r2SCAN+U shifted to the HSE06 gap run on KTlNiF6 (space group P-31c, #163) finished: long-wavelength index of refraction = 1.50, high-frequency dielectric constant = 2.25, refractive index at 589 nm = 1.52, long-wavelength birefringence = 0.048, 589 nm birefringence = 0.054, Abbe's number = 39